formula  system  functional  remark  result
Cl substituting for Si at the coincidence interface of Si-terminated CoSi2(111) with Ta-terminated WC-type TaN(0001)  substituting on the most compressed Si site, one solute atom per 0.86 nm², matched at 7:12 surface cells, rotated by 10.9°, TaN strained by -2.2% and -2.2%  r²SCAN  not checked against measurements; an idealized interface, with no sites tried inside the TaN; the solute relaxes over 1 Å off that site  solute segregation energy, referenced to a substitutional site in bulk CoSi₂ (negative values favour segregation) -0.18 eV
Cu substituting for Si at the coincidence interface of Si-terminated CoSi2(111) with Ru(0001)  substituting for Si 1.0 Å from the interface plane, one solute atom per 0.86 nm², matched at 7:13 surface cells, rotated by 5.2°, Ru strained by 2% and 2%  r²SCAN  not checked against measurements; an idealized interface, with no sites tried inside the Ru  solute segregation energy, referenced to a substitutional site in bulk CoSi₂ (negative values favour segregation) 0.25 eV
B substituting for Si at the coincidence interface of Si-terminated CoSi2(111) with bcc Ta(110)  one solute atom per 1.22 nm², matched at 5:8 surface cells, rotated by 24.7°, Ta strained by 0.5% and -1.5%  r²SCAN  not checked against measurements; an idealized interface, with no sites tried inside the Ta  segregation energy at the most stable site, relative to a substitutional site in bulk CoSi₂ (negative = favorable segregation) -1.45 eV